First-principles data

When PtGeSi [P-62m] is calculated with DFT-HSE06, the calculated bandgap is 0.00 eV. We ran HSE12s on Ti$_{2}$Co$_{2}$Cu [Immm] (on the lattice of Ti2Co2Al) and found that its N(E) within ~0.2 eV of E$_{F}$ is 0.455 states/eV per atom. When Mg$_{2}$Co$_{3}$Ga [R-3m] (+2% biaxial strain in the (0001) plane) is calculated with r2SCAN+rVV10, the atomic volume is 14.2 Å³ per atom. When Ni8Al3B [P422] is calculated with DFT-PBEsol, the heat of formation is -0.21 eV/atom.